DFT results

Q: What does PBEsol on HSE06 geometries give for the complex formed by In-site Zr and an In vacancy in bixbyite indium sesquioxide in Ia-3, cubic (charge -1, spin 1/2, on the In site with 6 O at a mean 2.18 Å and the In site with 6 O at a mean 2.19 Å, about C1 symmetry, nucleus: Zr with 6 O at 1.97 to 2.26 Å, part of the defect, 5.37 Å from the atom with the most spin) (remark: this charge is never the stable one; the sign means little, as η is near 1)?
A: The C_Q(⁹¹Zr) is 37.5 MHz.

Task: estimate the HSE06 hybrid DFT result for the complex formed by C-site F and C-site P in 4H-silicon carbide (4H polytype, charge +1, spin 1/2, on the quasi-cubic site of C and the quasi-cubic site of C, about C1 symmetry, nucleus: Si with 3 C at 1.86 to 1.88 Å, with the most spin) (remark: the isotropic part lacks core polarization).
Answer: weakest principal silicon-29 hyperfine coupling -327 MHz, median-magnitude eigenvalue of A(²⁹Si) -330 MHz and largest-magnitude principal value of the ²⁹Si hyperfine tensor -494 MHz